Compound, Space group, System, Theory, Remark, Result
non-crystalline In–Ga–Zn oxide with [In]:[Ga]:[Zn] = 5:1:6, -, "Zn atom (bonded to 4 O; 3.62 Å from the defect) at interstitial H (charge +1; as a hydroxyl; nearest metals Zn at 2.5 Å, Zn at 2.6 Å, In at 2.6 Å, In at 2.6 Å and In at 2.8 Å)", LAK on r2SCAN geometries, such values missed their lab check; a learned potential made the glass, C_Q (e²qQ/h) of ⁶⁷Zn 19.8 MHz
NiSi2, -, "densely packed step exposing a triangular microfacet (step B) on the (111) facet, C1 (fluorite) structure, non-reconstructed stepped (553) surface, whole Si-Ni-Si sandwich outermost, stoichiometric one-layer steps between 14.3 Å terraces, energetically most favourable edge in PBEsol halfway between the chemical potential limits, edge coordination down to 6 at Ni", PBEsol, -, "decrease in step formation energy per step period upon structural relaxation 178 meV; broken-bond count per step-edge repeat length (terrace contribution subtracted, neighbour cut-off 2.80 Å) 1.33; periodicity L along the step direction 3.81 angstrom; ledge height 3.11 angstrom"
bare GaN(10-10) with an in-plane strain of −3.0%, -, "reaction NH3(g) → NH2* + H* (dissociative adsorption; NH2 goes to the Ga atom and H to the N atom) at two bonded surface atoms (bare Ga and bare N), lateral cell area of 1.24 nm²", transition-state theory on ωB97M-V//r2SCAN+rVV10, r2SCAN+rVV10 missed its lab check on barriers, log10 of the rate constant in s⁻¹ from the adsorbed state at 700 °C 8.7; log10 of the rate constant in s⁻¹ from the adsorbed state at 900 °C 9.5; log10 of the rate constant in s⁻¹ from the adsorbed state at 1100 °C 10.1
the gas-phase dissociation SiH2FI → SiH2I + F, -, -, B2GP-PLYP-D3(BJ)//ωB97X-D3(BJ), not checked against measurements, bond dissociation energy at 0 K 6.35 eV
XeF2 adsorbed on the α-cristobalite SiO2 (101) surface with 2.4 OSiMe3 nm⁻² and 2.4 OH nm⁻², -, "coverage 0.61 per nm², reacted: split into Xe (unbound), F (on Si) and CH3F (with CH3 from the surface, unbound), 2 Xe-F bonds opened", ωB97M-V//r2SCAN+rVV10, not checked against measurements; one of several forms of this termination; other products may be lower, reactive adsorption energy relative to the gas-phase molecule (negative = exothermic) -5.82 eV
zinc-blende Ge0.5Si0.5, "F-43m, cubic", "interstitial Mg (Mg_i), ordered model, q = +2", r2SCAN, -, Mg self-force constant (same in all directions) 7.4 eV/Å²
bare Si(001)-2×1 surface with one C atom buried just below the reaction site, -, "reaction SiH4(g) → SiH3* + H* (dissociative adsorption) at the two atoms of one dimer (bare Si and bare Si), lateral cell area of 2.36 nm²", r2SCAN+rVV10, not checked against measurements, ΔE_ads before reaction (negative if bound) -0.39 eV; reaction energy relative to the separated reactants -2.42 eV
clean Cu(111), -, "reaction Ru(EtCp)2 → Ru(EtCp)* + EtCp* (Ru(EtCp)2 = bis(ethylcyclopentadienyl)ruthenium) at a full inhibitor layer of methanesulfonic acid (bound by MeSO3H → CH3SO3* + ½ H2; 5.4 per nm²), less one molecule per cell,, slab cell with a surface area of 1.48 nm²", optB88-vdW//r2SCAN+rVV10, "not checked against measurements; a surface atom is drawn up, over an unknown barrier; from a constrained structure, not a true saddle; the inhibitors move aside, over an unknown barrier; the reference layer relaxed to a lower form", "transition-state energy relative to the separated reactants 1.61 eV; activation barrier from the adsorbed state 2.62 eV; ETS(inhibited) − ETS(uninhibited), each at its best site 1.84 eV"